Computed values

1. o-HfO₂ (Pca2₁), aluminum on the hafnium site paired with fluorine on the oxygen site (AlHf–FO), charge -1, spin 1/2, on the O site with 3 Hf at a mean 2.10 Å, about C1 symmetry, nucleus: Hf with 7 O at 2.05 to 2.28 Å, 3.24 Å from the atom with the most spin: r2SCAN on HSE06 geometries (remark: hardly checked against measurements for such a metal; this charge is never the stable one; the electron may be partly the host's own; the orbital term is left out, and may be large; the isotropic part lacks core polarization) isotropic hyperfine coupling constant of ¹⁷⁷Hf -5.00 MHz, dipolar ¹⁷⁷Hf hyperfine coupling constant T (A∥ = a_iso + 2T) 6.94 MHz